Computed values

| Compound | Symmetry | System | Functional | Remark | Total magnetic moment per atom [μ_B/atom] |
|---|---|---|---|---|---|
| TiAl3-type VPd3 | - | +3% shear strain between [100] and [001] | WC | - | 0.12 |
| SmIr2Ge2 | I4/mmm, no. 139 | - | TM | doubtful: the cell isn't fully relaxed | 1.13 |
| Sr2TiGaN | P4/mmm | - | optB88-vdW | - | 0.21 |
| NbRuMo4 | Cmm2 | - | PBEsol+SOC | - | 0.07 |